Simulation summary

r2SCAN+rVV10 run on shorted FeCAP made of (001)-oriented Pca21 ZrO2 and W(110) electrodes, 8 cation planes thick, bcc W strained to fit the film, abrupt single-domain model, polarization counted from cubic fluorite, with 1 O removed for each outermost cation at its top interface, polarized away from the top interface (remark: not checked against measurements) finished: ΔΦ_Bn (top interface, vs. stoichiometric interface) = -0.30 eV